First-principles data

With GGA-PBE, we obtain for Re2S3Se (#156) a mean density of states in a window of roughly ±0.2 eV centred on E_F of 0.777 states/eV per atom.

With GGA-PBEsol, we obtain for VGe3 (#223) (uniaxial [111] strain of +2.4%) a mean density of states in a window of roughly ±0.2 eV centred on E_F of 0.577 states/eV per atom, a spin polarization around the Fermi energy of -35.16 %, a largest local magnetic moment (spin contribution) of 1.367 μB, an E_strain of -0.342 meV per atom and a uniaxial stress (+ tensile, − compressive) of -0.370 GPa.

With GGA-PBE, we obtain for IrO2 (P42/mnm) a mean density of states in a window of roughly ±0.2 eV centred on E_F of 0.476 states/eV per atom.

With GGA-PBEsol, we obtain for OsZnAs2 (#160) a mean density of states in a window of roughly ±0.2 eV centred on E_F of 0.782 states/eV per atom and an average v_F of 3.498 10⁵ m/s.

Calculations on InBNP (#8) with TPSS yield a mean density of states in a window of roughly ±0.2 eV centred on E_F of 0.174 states/eV per atom.

With r²SCAN+rVV10, we obtain for In2Pd3PCl (#160) a mean density of states in a window of roughly ±0.2 eV centred on E_F of 0.320 states/eV per atom.

Calculations on α-PtTi with r²SCAN yield a mean density of states in a window of roughly ±0.2 eV centred on E_F of 0.871 states/eV per atom and an average v_F of 3.701 10⁵ m/s.

Calculations on Ta6CN2 (#149) with GGA-PBEsol yield a mean density of states in a window of roughly ±0.2 eV centred on E_F of 0.294 states/eV per atom.

With GGA-PBE, we obtain for gamma-MoC (P-6m2) a mean density of states in a window of roughly ±0.2 eV centred on E_F of 0.207 states/eV per atom and an average v_F of 5.772 10⁵ m/s.

Calculations on Co2ZrSi2 (I4/mmm) with GGA-PBE yield a mean density of states in a window of roughly ±0.2 eV centred on E_F of 0.527 states/eV per atom.

Calculations on GaHgLa (#187) with GGA-PBEsol yield a mean density of states in a window of roughly ±0.2 eV centred on E_F of 0.754 states/eV per atom and an average v_F of 4.149 10⁵ m/s.

With LDA, we obtain for CoMo2 (#225) (remark: not the ground state) a mean density of states in a window of roughly ±0.2 eV centred on E_F of 1.361 states/eV per atom and an average v_F of 3.219 10⁵ m/s.

Calculations on SnPtO2 (#166) with r²SCAN yield a mean density of states in a window of roughly ±0.2 eV centred on E_F of 0.361 states/eV per atom and an average v_F of 5.267 10⁵ m/s.

Calculations on Al5Ti3 (#47) (uniaxial [100] strain of -1%) with LDA yield a mean density of states in a window of roughly ±0.2 eV centred on E_F of 0.569 states/eV per atom.

Calculations on Pt2NbSe6 (#164) (strained +3.6% in shear between [1-100] and [0001]) with optB88-vdW yield a mean density of states in a window of roughly ±0.2 eV centred on E_F of 0.366 states/eV per atom.

Calculations on HfTaN2 (#44) (in the unit cell of TaNbN2) with GGA-PBE yield a mean density of states in a window of roughly ±0.2 eV centred on E_F of 0.534 states/eV per atom and an average v_F of 3.233 10⁵ m/s.

With GGA-PBE, we obtain for TlEuSSe (#160) (remark: doubtful) a mean density of states in a window of roughly ±0.2 eV centred on E_F of 1.054 states/eV per atom and a spin polarization around the Fermi energy of 85.43 %.

With r²SCAN, we obtain for SnCuCo2 (#216) (1.5 GPa) a mean density of states in a window of roughly ±0.2 eV centred on E_F of 1.123 states/eV per atom, an average v_F of 2.817 10⁵ m/s, a spin polarization around the Fermi energy of -75.19 % and a largest local magnetic moment (spin contribution) of 1.711 μB.

Calculations on AlNiCo (#8) (under biaxial strain of +2% in the (001) plane, other dimensions fixed) with GGA-PBE yield a mean density of states in a window of roughly ±0.2 eV centred on E_F of 0.925 states/eV per atom, a spin polarization around the Fermi energy of -40.51 %, a largest local magnetic moment (spin contribution) of 0.777 μB, an E_strain of 9.963 meV per atom and an avg. in-plane stress (+ = tension) of 6.808 GPa.

Calculations on WMoP2I2 (P-6m2) (at 4 GPa) with PBE+D3(BJ) yield a mean density of states in a window of roughly ±0.2 eV centred on E_F of 0.504 states/eV per atom.

Calculations on InBSCl4 (F-43m) with GGA-PBEsol yield a mean density of states in a window of roughly ±0.2 eV centred on E_F of 1.574 states/eV per atom.

Calculations on CaZrCo4Si4 (C2/m) with PW91 (remark: doubtful: the average over energy may be far from the value at the Fermi level itself, and can even change the other way) yield a mean density of states in a window of roughly ±0.2 eV centred on E_F of 0.537 states/eV per atom.

With r²SCAN+rVV10, we obtain for In2B2N3As (#25) a mean density of states in a window of roughly ±0.2 eV centred on E_F of 0.177 states/eV per atom.

With revPBE, we obtain for AlVB4 (#47) (in the unit cell of TaAlB4) a mean density of states in a window of roughly ±0.2 eV centred on E_F of 0.389 states/eV per atom.